Simulation summary

anisotropic Eliashberg theory in r²SCAN run on Nb2Te in P4/nmm finished: Tc within anisotropic Migdal-Eliashberg theory at the r2SCAN level = 10.7 K